When Y6RuIn2 [P31m] is calculated with HISS (remark: doubtful: the cell's symmetry or starting geometry may have kept it from a lower structure), the density of electronic states g(E) within roughly 0.4 eV on either side of the Fermi level is 0.818 states/eV per atom.
We ran r2SCAN+rVV10 on substitutional C on the O site (C_O) (6-fold site) in SrCu₂O₃ [No. 65] (16.7% C) and found that its density of electronic states g(E) within roughly 0.4 eV on either side of the Fermi level is 0.468 states/eV per atom.
We ran BLYP on the (100) surface of TiPd2Au4 [C2/m] (9.0 Å film) and found that its WF is 4.49 eV.
When undoped WO3 (phase not stated) is measured, the band gap is 2.8 eV (orthorhombic). When substitutional Hf on the W site (Hf_W) in WO₃ [No. 129] (1 in 8) is calculated with r2SCAN-L, the computed largest eigenvalue gap in the neighborhood of the Fermi level is 1.379 eV and the computed energy separation between the highest filled and lowest empty states is 0.000 eV.